Relaxed structures from a DFT study of Cd on In's site next to P on In's site in InP (F-43m)

They can include metastable forms and reference structures, such as a clean host or a free molecule. Learned potentials proposed many of the starting structures, and made any amorphous part.

A periodic cell (CdIn126P129, charge +1), relaxed in HSE06:
256
Lattice="-11.8044 11.8044 11.8044 11.8044 -11.8044 11.8044 11.8044 11.8044 -11.8044" pbc="T T T"
P 13.27 10.329 -10.298
In 8.877 11.823 -8.868
In 11.832 8.864 -8.825
P 7.378 7.379 -7.376
P 13.281 7.366 -7.356
P 10.327 10.331 -7.375
P 7.378 13.271 -7.38
In 11.803 5.895 -5.887
In 8.858 8.857 -5.9
In 5.907 11.803 -5.905
P 13.283 4.42 -4.419
P 4.43 7.382 -4.43
P 10.323 7.372 -4.421
P 7.378 10.33 -4.425
P 4.425 13.276 -4.423
In 2.956 5.91 -2.95
In 8.842 5.891 -2.953
In 5.904 8.854 -2.952
In 11.806 8.854 -2.955
In 2.951 11.794 -2.952
In 8.843 11.819 -2.954
In 5.875 14.782 -2.954
In 11.805 2.947 -2.948
In 14.771 5.886 -2.949
P 7.375 1.477 -1.475
P 13.281 1.475 -1.472
P 4.434 4.437 -1.474
P 10.326 4.424 -1.477
P 16.256 4.404 -1.479
P 1.481 7.38 -1.469
P 7.379 7.379 -1.477
P 13.286 7.371 -1.483
P 4.427 10.326 -1.473
P 10.325 10.336 -1.483
P 1.475 13.27 -1.473
P 7.358 13.3 -1.478
P 4.372 16.285 -1.487
In 5.904 0.015 0.015
In 11.804 0.011 0.011
In 14.769 2.941 -0.003
In 2.949 2.957 -0.012
In 8.851 2.956 0.004
In 0.003 5.899 0.003
In 5.91 5.907 0.004
In 11.808 5.898 -0.011
In 2.962 8.848 0.011
In 8.853 8.859 -0.011
In -0.003 11.794 0.004
In 5.895 11.811 -0.004
In 2.939 14.766 -0.01
P 22.138 1.437 1.437
P 1.464 16.286 1.424
P 4.38 19.187 1.423
P 7.375 -1.475 1.477
P 13.281 -1.472 1.475
P 4.418 1.481 1.481
P 10.328 1.492 1.492
P 16.252 1.465 1.465
P 1.475 4.422 1.479
P 7.383 4.433 1.488
P 13.283 4.422 1.47
P -1.477 7.376 1.478
P 4.445 7.378 1.496
P 10.328 7.375 1.464
P 1.477 10.325 1.478
P 7.376 10.33 1.472
P -1.475 13.277 1.478
P 4.417 13.293 1.466
P 7.367 16.237 1.466
P -1.47 19.192 1.501
In 11.805 -2.948 2.947
In 14.769 -0.003 2.941
In -0.023 2.918 2.918
In 17.72 2.944 2.944
In -2.95 5.894 2.948
In 14.77 5.888 2.932
In 11.803 8.853 2.921
In 2.947 11.81 2.944
In 8.84 11.818 2.935
In -0.002 14.783 2.927
In 5.895 14.764 2.944
In 2.942 17.722 2.946
In 2.949 -0.012 2.957
In 8.851 0.004 2.956
In 5.899 2.952 2.952
In 11.809 2.97 2.97
In 2.95 5.897 2.952
In 8.862 5.91 2.954
In -0.001 8.849 2.952
In 5.924 8.856 2.973
In -2.955 11.801 2.957
In -2.959 17.7 2.964
P 13.283 -4.419 4.42
P 4.434 -1.474 4.437
P 10.326 -1.477 4.423
P 16.256 -1.478 4.404
P 1.475 1.479 4.421
P 7.383 1.488 4.433
P 13.283 1.47 4.422
P -1.473 4.417 4.417
P 4.437 4.434 4.434
P 16.235 4.422 4.422
P -4.426 7.38 4.427
P 1.475 7.375 4.426
P 13.279 7.377 4.402
P -1.473 10.33 4.426
P 4.423 10.33 4.423
P 10.33 10.327 4.405
P 1.474 13.3 4.408
P 7.374 13.287 4.422
P -1.476 16.229 4.43
P 4.419 16.238 4.415
P 10.338 4.469 4.469
P 7.426 7.385 4.473
In 11.803 -5.887 5.895
In 2.956 -2.95 5.91
In 8.842 -2.953 5.891
In 14.771 -2.949 5.886
In 0.003 0.003 5.899
In 5.91 0.004 5.907
In 11.808 -0.011 5.898
In -2.95 2.948 5.894
In 14.77 2.933 5.888
In 2.95 2.952 5.897
In 8.862 2.955 5.91
In -5.888 5.891 5.891
In -0.003 5.894 5.894
In 5.906 5.91 5.91
In 11.868 5.919 5.919
In 14.718 8.793 5.937
In -2.944 8.851 5.903
In 2.942 8.855 5.899
In 8.876 8.915 5.927
In -5.909 11.795 5.912
In 0.001 11.816 5.891
In 5.887 11.817 5.888
In 11.737 11.778 5.939
In -2.957 14.75 5.904
In 2.951 14.761 5.899
In 5.898 17.707 5.899
P 7.378 -7.376 7.379
P 13.281 -7.356 7.366
P 4.43 -4.43 7.382
P 10.323 -4.421 7.372
P 1.481 -1.469 7.38
P 7.379 -1.477 7.379
P 13.286 -1.483 7.371
P -1.477 1.478 7.376
P 4.445 1.496 7.378
P 10.328 1.464 7.375
P -4.426 4.427 7.38
P 1.475 4.426 7.375
P 13.279 4.402 7.377
P 7.426 4.473 7.385
P -7.36 7.381 7.381
P -1.47 7.377 7.377
P 4.418 7.376 7.376
P -4.42 10.33 7.378
P 1.472 10.335 7.373
P 7.356 10.329 7.377
P -1.475 13.28 7.377
P 4.428 13.282 7.379
P -4.445 16.212 7.378
P 10.499 7.528 7.528
P 13.098 10.151 7.558
In 2.962 0.011 8.848
In -0.001 2.952 8.849
In 14.718 5.937 8.793
P 11.776 8.843 8.843
In 8.905 11.754 8.799
In 11.832 -8.825 8.864
In 8.858 -5.9 8.857
In 5.904 -2.952 8.854
In 11.806 -2.955 8.854
In 8.853 -0.011 8.859
In 11.803 2.921 8.853
In 5.924 2.973 8.856
In -2.944 5.903 8.851
In 2.942 5.899 8.855
In 8.876 5.927 8.915
In -5.882 8.86 8.86
In 0 8.856 8.856
In 5.877 8.852 8.852
In -8.895 11.81 8.94
In -2.947 11.808 8.858
In 2.947 11.805 8.851
In -5.932 14.734 8.855
In 5.941 14.722 8.856
P 10.518 10.138 10.138
P 13.098 7.558 10.151
P 13.27 -10.298 10.329
P 10.327 -7.375 10.331
P 7.378 -4.425 10.33
P 4.427 -1.473 10.326
P 10.325 -1.483 10.336
P 1.477 1.478 10.325
P 7.376 1.472 10.33
P -1.473 4.426 10.33
P 4.423 4.423 10.33
P 10.33 4.405 10.327
P -4.42 7.378 10.33
P 1.472 7.373 10.335
P 7.356 7.377 10.329
P -7.369 10.328 10.328
P -1.472 10.336 10.336
P 4.423 10.331 10.331
P 7.447 13.226 10.319
In 8.877 -8.868 11.823
In 5.907 -5.905 11.803
In 2.951 -2.952 11.794
In 8.843 -2.954 11.818
In -0.003 0.004 11.794
In 5.895 -0.004 11.811
In 2.947 2.944 11.81
In 8.84 2.935 11.818
In -2.955 2.957 11.801
In -5.909 5.912 11.795
In 0.001 5.891 11.816
In 5.887 5.888 11.817
In 11.737 5.939 11.778
In 8.905 8.799 11.754
In -8.895 8.94 11.81
In -2.947 8.858 11.808
In 2.947 8.851 11.805
Cd -11.751 11.785 11.785
In 5.928 11.792 11.792
P 7.446 10.319 13.226
P 7.378 -7.38 13.271
P 4.425 -4.423 13.276
P 1.475 -1.473 13.27
P 7.358 -1.478 13.3
P -1.475 1.478 13.277
P 4.417 1.466 13.293
P 1.474 4.408 13.3
P 7.374 4.422 13.287
P -1.475 7.377 13.28
P 4.428 7.379 13.282
In -2.957 5.904 14.75
In -5.932 8.855 14.734
In 5.941 8.856 14.722
In 5.875 -2.954 14.782
In 2.939 -0.01 14.766
In -0.002 2.927 14.783
In 5.895 2.944 14.764
In 2.951 5.899 14.761
P 7.367 1.466 16.237
P -1.476 4.43 16.229
P 4.419 4.415 16.238
P -4.445 7.378 16.212
P 4.372 -1.487 16.284
P 1.464 1.425 16.286
In 2.942 2.946 17.722
In -2.959 2.964 17.7
In 5.898 5.899 17.707
P 4.38 1.423 19.187
P -1.47 1.501 19.192

A periodic cell (CdIn126P129, net moment 1 μB), relaxed in HSE06:
256
Lattice="-11.8044 11.8044 11.8044 11.8044 -11.8044 11.8044 11.8044 11.8044 -11.8044" pbc="T T T"
In 11.842 8.856 -8.857
P 7.375 7.378 -7.378
P 13.288 7.37 -7.37
P 10.347 10.321 -7.386
In 11.8 5.9 -5.9
In 8.853 8.853 -5.907
In 5.926 11.803 -5.928
P 7.37 4.426 -4.418
P 13.276 4.424 -4.424
P 4.417 7.359 -4.418
P 10.326 7.38 -4.426
P 7.377 10.325 -4.43
In 17.678 2.97 -2.97
In 8.846 5.901 -2.952
In 14.747 5.907 -2.951
In 5.896 8.843 -2.955
In 11.801 8.856 -2.951
In 2.962 11.809 -2.963
In 8.85 11.801 -2.95
In 5.904 14.76 -2.959
In 2.953 17.724 -2.953
In 2.941 5.874 -2.94
P 7.37 1.474 -1.474
P 19.144 1.49 -1.489
P 4.362 4.349 -1.46
P 10.324 4.427 -1.476
P 16.22 4.432 -1.472
P 1.477 7.38 -1.478
P 7.349 7.352 -1.472
P 13.275 7.381 -1.474
P 4.426 10.328 -1.482
P 10.32 10.323 -1.473
P 1.481 13.281 -1.483
P 7.375 13.282 -1.48
P 4.427 16.236 -1.482
P 1.486 19.2 -1.457
In 11.795 -0.004 0.002
In 17.683 0.007 -0.006
In 2.865 2.869 0.037
In 8.846 2.945 -0.005
In 14.743 2.95 -0.001
In 5.86 5.856 -0.007
In 11.798 5.901 -0.003
In 8.835 8.837 -0.006
In 2.951 8.856 -0.001
In 0.004 11.809 0
In 5.897 11.805 -0.007
In 11.806 11.8 -0.001
In 2.952 14.76 -0.006
In 0.008 17.712 -0.006
P 22.207 1.383 1.272
P 7.392 -1.476 1.487
P 13.274 -1.479 1.479
P 19.164 -1.468 1.469
P 4.425 1.452 1.475
P 10.329 1.484 1.481
P 16.221 1.477 1.478
P 1.468 4.443 1.47
P 7.372 4.422 1.475
P 13.274 4.428 1.475
P 19.194 4.412 1.471
P -1.479 7.386 1.478
P 4.425 7.373 1.472
P 10.321 7.375 1.471
P 1.478 10.331 1.477
P 7.368 10.325 1.466
P 4.423 13.28 1.47
P 1.475 16.232 1.474
P -1.455 19.193 1.482
P 4.439 19.163 1.493
In 2.961 -0.029 2.947
In 20.701 -0.042 2.902
In 0.041 2.903 2.894
In 5.894 2.945 2.943
In 17.71 2.945 2.947
In -2.947 5.898 2.947
In 14.754 5.898 2.95
In 11.802 8.849 2.946
In 8.847 11.801 2.937
In -0.004 14.758 2.948
In 5.899 14.754 2.945
In -2.949 17.713 2.949
In 11.804 -2.96 2.96
In 17.698 -2.957 2.957
In 8.859 0.003 2.956
In 14.745 -0.001 2.955
In 11.798 2.965 2.962
In 2.955 5.908 2.957
In 8.847 5.903 2.952
In 5.904 8.85 2.95
In -0.001 8.861 2.954
In -2.962 11.811 2.96
In 2.955 11.806 2.955
In 2.956 17.698 2.956
P 7.385 -4.429 4.43
P 13.279 -4.439 4.437
P 4.438 -1.485 4.434
P 10.334 -1.472 4.43
P 16.228 -1.476 4.428
P 1.483 1.457 4.416
P 7.378 1.482 4.428
P 13.277 1.482 4.429
P 19.23 1.462 4.376
P -1.465 4.372 4.372
P 4.428 4.427 4.426
P 16.239 4.424 4.422
P 10.33 4.451 4.447
P -4.423 7.371 4.422
P 1.474 7.378 4.426
P 7.382 7.384 4.436
P 13.278 7.374 4.42
P -1.482 10.33 4.427
P 4.433 10.327 4.432
P 10.317 10.328 4.409
P 1.47 13.279 4.423
P 7.373 13.276 4.418
P -1.48 16.233 4.426
P 4.426 16.222 4.431
In 5.897 -5.898 5.896
In 2.955 -2.953 5.905
In 14.755 -2.96 5.909
In 8.856 -2.947 5.9
In 0.001 0 5.905
In 5.908 0.003 5.904
In 11.805 0.004 5.906
In -2.944 2.942 5.891
In 2.95 2.951 5.896
In 8.852 2.961 5.905
In 14.756 2.959 5.901
In -5.906 5.909 5.905
In -0.002 5.874 5.873
In 5.905 5.905 5.904
In 11.802 5.94 5.932
In -2.962 8.857 5.905
In 2.952 8.854 5.906
In 8.866 8.86 5.91
In 14.735 8.862 5.906
In -5.945 11.83 5.944
In -0.009 11.807 5.901
In 5.912 11.804 5.91
In 11.809 11.783 5.884
In -2.964 14.757 5.902
In 2.943 14.753 5.9
In -5.905 17.698 5.904
P 4.426 -4.427 7.382
P 10.334 -4.421 7.373
P 1.477 -1.474 7.378
P 7.381 -1.474 7.38
P 13.283 -1.474 7.377
P -1.475 1.473 7.378
P 4.428 1.481 7.376
P 10.328 1.481 7.378
P 16.247 1.476 7.356
P -4.421 4.421 7.362
P 1.477 4.424 7.372
P 7.384 4.441 7.388
P 13.281 4.437 7.381
P -7.377 7.389 7.375
P -1.475 7.359 7.353
P 4.437 7.385 7.384
P 10.339 7.434 7.439
P -4.439 10.328 7.378
P 1.468 10.327 7.374
P 7.402 10.338 7.4
P -7.429 13.266 7.429
P -1.483 13.281 7.376
P 4.417 13.274 7.373
In 8.831 -5.872 8.835
In -2.948 5.896 8.845
In -0.009 8.843 8.841
In 8.852 11.877 8.843
In -5.926 14.731 8.836
In 11.739 -8.865 8.871
In 5.896 -2.942 8.854
In 11.806 -2.946 8.854
In 2.951 0.005 8.854
In 8.855 0.004 8.855
In 0.004 2.949 8.854
In 5.904 2.96 8.854
In 11.807 2.956 8.852
In 2.954 5.905 8.851
In 8.863 5.917 8.863
In -5.913 8.865 8.878
In 5.914 8.863 8.862
In 11.875 8.928 8.879
Cd -8.907 11.763 8.915
In -2.964 11.802 8.852
In 2.939 11.803 8.851
In -0.009 14.753 8.852
P 10.308 -7.336 10.315
P 7.369 -4.415 10.333
P 4.423 -1.47 10.331
P 10.331 -1.472 10.33
P 1.482 1.481 10.332
P 7.377 1.479 10.329
P -1.473 4.423 10.324
P 10.332 4.43 10.332
P 4.447 4.451 10.332
P -4.418 7.368 10.322
P 1.472 7.377 10.323
P 7.438 7.441 10.346
P -7.372 10.32 10.349
P -1.478 10.324 10.321
P 4.418 10.328 10.326
P 1.468 13.276 10.329
P 10.441 10.562 10.437
P 13.027 -10.453 10.458
In 8.834 -8.832 11.738
P 11.723 -11.712 11.758
In 5.903 -5.904 11.804
In 11.796 -5.883 11.801
In 2.952 -2.953 11.806
In 8.849 -2.941 11.807
In 5.901 0.005 11.807
In -2.949 2.948 11.801
In 2.965 2.963 11.804
In 8.854 2.953 11.805
In -5.893 5.9 11.802
In -0.001 5.9 11.802
In 5.935 5.937 11.804
In -2.953 8.85 11.802
In -8.81 8.858 11.817
In 2.942 8.853 11.803
In 8.916 8.923 11.846
In -5.9 11.774 11.795
P 4.43 -4.429 13.283
P 1.477 -1.477 13.28
P 7.373 -1.472 13.283
P -1.474 1.474 13.276
P 4.428 1.481 13.282
P 10.325 1.474 13.281
P -4.422 4.421 13.28
P 1.477 4.429 13.276
P 7.381 4.433 13.279
P -1.472 7.377 13.278
P 4.425 7.382 13.275
P -10.329 10.338 13.257
In 5.898 -2.945 14.764
In 2.953 0 14.761
In 0.007 2.945 14.753
In 5.901 2.956 14.762
In -2.948 5.903 14.752
In 2.952 5.9 14.755
In -5.892 8.848 14.755
P 4.425 -1.473 16.24
P 1.477 1.478 16.231
P 7.361 1.472 16.243
P -1.47 4.429 16.224
P 4.418 4.428 16.233
In 2.971 2.928 17.726
In -2.964 2.964 17.683
In 0.005 5.88 17.724
P -1.482 1.485 19.142
P 1.47 -1.459 19.158
P -4.433 4.432 19.175
P 1.465 4.385 19.21

A periodic cell (CdIn126P129, charge -1), relaxed in r2SCAN:
256
Lattice="-11.8135 11.8135 11.8135 11.8135 -11.8135 11.8135 11.8135 11.8135 -11.8135" pbc="T T T"
P 13.134 10.398 -10.399
P 7.382 7.384 -7.383
P 13.295 7.367 -7.367
P 10.326 10.327 -7.361
In 5.908 5.909 -5.908
In 11.813 5.894 -5.894
In 8.852 8.853 -5.891
In 11.802 11.801 -5.895
P 7.392 4.435 -4.434
P 13.297 4.423 -4.424
P 4.438 7.396 -4.434
P 10.34 7.38 -4.421
P 7.381 10.342 -4.422
P 4.426 13.295 -4.427
In 5.904 2.963 -2.965
In 2.966 5.909 -2.966
In 14.768 5.913 -2.951
In 2.952 11.811 -2.952
In 5.912 14.768 -2.954
In 2.96 17.718 -2.957
In 11.815 2.95 -2.949
In 17.729 2.945 -2.931
In 8.86 5.906 -2.947
In 5.908 8.863 -2.947
In 11.814 8.862 -2.947
In 8.859 11.817 -2.947
P 7.378 1.478 -1.48
P 13.292 1.475 -1.475
P 4.437 4.437 -1.485
P 10.338 4.428 -1.473
P 16.239 4.436 -1.475
P 1.478 7.377 -1.478
P 7.385 7.385 -1.471
P 13.29 7.385 -1.472
P 4.428 10.337 -1.471
P 10.337 10.34 -1.472
P 1.476 13.289 -1.476
P 7.382 13.293 -1.47
P 4.432 16.244 -1.475
P 1.477 19.178 -1.471
In 2.889 2.893 -0.137
In 20.716 2.891 -0.086
In 5.894 0.001 -0.002
In 11.813 0.002 0.001
In 17.716 0.015 0.003
In 8.856 2.95 -0.001
In 14.765 2.958 0.003
In 5.902 5.902 -0.001
In 11.811 5.909 0.005
In 17.753 5.869 0.006
In 2.95 8.853 0
In 8.859 8.862 0.007
In 5.907 11.811 0.008
In 2.958 14.762 0.002
In -0.01 17.713 0.016
P -0.748 22.838 0.775
P 22.237 1.3 1.386
P 4.411 1.508 1.433
P 1.508 4.413 1.432
P 7.382 -1.471 1.472
P 13.289 -1.476 1.476
P 10.339 1.484 1.484
P 16.229 1.479 1.487
P 7.385 4.43 1.478
P 13.287 4.436 1.484
P -1.471 7.379 1.47
P 4.434 7.384 1.48
P 10.338 7.386 1.482
P 1.48 10.338 1.479
P 7.386 10.339 1.485
P -1.476 13.289 1.475
P 4.435 13.29 1.484
P 1.481 16.238 1.478
P 7.362 16.262 1.477
P -1.492 19.172 1.49
In 5.893 -2.942 2.943
In 2.911 0.063 2.894
In 0.057 2.902 2.878
In 5.892 2.95 2.937
In 17.727 2.952 2.942
In -2.943 5.891 2.941
In 2.949 5.892 2.936
In 0.001 8.855 2.949
In 11.813 -2.953 2.952
In 17.711 -2.954 2.953
In 8.858 0.003 2.953
In 14.757 0.005 2.958
In 20.656 -0.021 2.961
In 11.808 2.97 2.97
In 8.858 5.909 2.959
In 14.765 5.913 2.963
In 5.909 8.859 2.965
In 11.809 8.869 2.965
In -2.953 11.811 2.953
In 2.964 11.807 2.963
In 8.862 11.816 2.971
In 0.005 14.761 2.956
In 5.918 14.759 2.97
In -2.961 17.703 2.963
In 2.954 17.723 2.95
In -0.022 20.641 2.983
P 7.367 -4.423 4.422
P 13.288 -4.428 4.429
P 4.375 -1.46 4.376
P 10.333 -1.477 4.43
P 16.237 -1.474 4.432
P 1.469 1.473 4.445
P 7.375 1.481 4.423
P 13.281 1.48 4.438
P 19.189 1.476 4.434
P -1.458 4.37 4.37
P 4.43 4.43 4.427
P 16.25 4.43 4.426
P -4.419 7.37 4.423
P 1.477 7.373 4.42
P 7.395 7.386 4.439
P 13.291 7.394 4.442
P -1.474 10.334 4.428
P 4.445 10.342 4.447
P 10.341 10.341 4.442
P -4.429 13.286 4.429
P 1.481 13.287 4.433
P -1.474 16.233 4.436
P 4.432 16.247 4.427
P 10.341 4.456 4.457
P 7.393 13.292 4.452
In 8.854 -2.958 5.904
In 14.764 -2.953 5.906
In 2.953 -2.95 5.902
In 5.878 -0.003 5.877
In 11.808 -0.002 5.911
In 17.714 -0.001 5.91
In -2.948 2.949 5.895
In 2.957 2.958 5.908
In 8.854 2.959 5.905
In 14.766 2.959 5.904
In -5.906 5.908 5.905
In -0.003 5.874 5.872
In 5.906 5.913 5.904
In 11.804 5.956 5.95
In -2.952 8.854 5.903
In 2.956 8.853 5.9
In 8.846 8.886 5.935
In 0.003 11.81 5.908
In -2.953 14.76 5.909
In 2.966 14.76 5.91
In 5.955 11.785 5.953
P 13.306 -7.372 7.379
P 4.431 -4.427 7.377
P 10.332 -4.434 7.38
P 1.481 -1.477 7.389
P 7.363 -1.477 7.365
P 13.286 -1.478 7.386
P -1.479 1.479 7.388
P 4.431 1.477 7.382
P 10.33 1.478 7.382
P -4.423 4.428 7.376
P 1.471 4.426 7.382
P 7.391 4.443 7.385
P 13.287 4.436 7.384
P -7.383 7.386 7.381
P -1.473 7.362 7.364
P 4.427 7.381 7.384
P -4.428 10.334 7.379
P 1.48 10.333 7.381
P 7.441 10.354 7.443
P -1.475 13.286 7.386
P 4.442 13.288 7.384
P 7.386 16.232 7.383
P 10.355 7.461 7.45
In 8.849 -0.005 8.848
In 0 8.851 8.847
In 5.921 8.88 8.833
In 8.874 -5.934 8.86
In 5.912 -2.964 8.862
In 11.812 -2.963 8.86
In 2.957 0 8.866
In -0.002 2.953 8.866
In 5.912 2.96 8.856
In 11.813 2.954 8.86
In -2.958 5.91 8.86
In 2.951 5.908 8.856
In 8.869 5.929 8.863
In -5.92 8.875 8.861
In 11.87 8.949 8.937
In -2.958 11.813 8.861
In 2.962 11.814 8.858
Cd 8.927 11.88 8.904
P 10.38 -7.409 10.302
P 7.393 -4.445 10.334
P 4.435 -1.483 10.338
P 10.331 -1.478 10.329
P 1.476 1.476 10.341
P 7.383 1.475 10.333
P -1.482 4.433 10.34
P 4.428 4.429 10.333
P 10.337 4.431 10.334
P -4.439 7.391 10.334
P 1.474 7.383 10.335
P 7.371 7.385 10.33
P -1.474 10.334 10.33
P 4.434 10.336 10.334
P -7.398 10.381 10.301
P 7.36 13.278 10.342
P 13.142 -10.476 10.475
P 10.44 10.441 10.537
In -8.899 8.922 11.748
In 11.809 -5.927 11.805
In 2.965 -2.965 11.821
In 8.861 -2.961 11.81
In 0 0.001 11.824
In 5.91 -0.003 11.813
In 11.811 -0.005 11.811
In -2.963 2.964 11.823
In 2.955 2.955 11.815
In 8.861 2.953 11.81
In -5.935 5.937 11.818
In -0.001 5.909 11.815
In 5.905 5.91 11.811
In -2.955 8.865 11.809
In 2.956 8.867 11.804
In 8.858 8.852 11.81
P 7.446 -7.44 13.277
P 4.45 -4.452 13.289
P 1.483 -1.483 13.291
P 7.386 -1.482 13.289
P -1.482 1.482 13.295
P 4.434 1.473 13.286
P 1.475 4.43 13.289
P 7.38 4.425 13.286
P -7.439 7.439 13.275
P -1.481 7.389 13.287
P 4.424 7.383 13.286
P 7.362 10.327 13.289
In 5.91 -2.96 14.769
In 2.956 0.001 14.768
In 0.002 2.955 14.776
In 5.907 2.951 14.765
In -2.958 5.913 14.765
In 2.951 5.909 14.765
P 4.433 -1.481 16.243
P 1.489 1.478 16.238
P -1.482 4.441 16.236
P 4.437 4.436 16.234
In 2.944 -2.932 17.74
In -0.009 0.028 17.738
In 5.9 0.003 17.724
In -2.909 2.938 17.747
In 2.96 2.966 17.717
In -5.899 5.898 17.726
In 0.004 5.898 17.722
P 1.5 -1.431 19.212
P -1.43 1.505 19.21
P 4.433 1.486 19.191
In 2.885 0.128 20.729
In 0.113 2.879 20.702
